Simulation summary

Mg2ZnO3 in Cmc21 by r2SCAN+D4 (remark: doubtful: it includes the strain energy of another functional's geometry) -> energy of mixing from ZnO and MgO in the P63mc structure -4.147 meV/atom